Computed values

| crystal | case | functional | remark | C_Q(¹⁷O) [MHz] |
|---|---|---|---|---|
| a-InGaZnO$_4$ (cooling rate 3 K/ps) | O atom (bonded to 3 In and 1 Ga; 3.02 Å from the defect) at interstitial H (charge -1; as a hydroxyl; nearest metals In at 2.5 Å, In at 2.5 Å, In at 2.7 Å, Zn at 2.8 Å and Zn at 2.8 Å) | LAK on r2SCAN geometries | such values missed their lab check; a learned potential made the glass; it may ionize in a larger cell; metals trap two of the electrons, and in HSE06 such forms are almost never as stable as charge +1; includes a lasting rearrangement of the glass | -2.27 |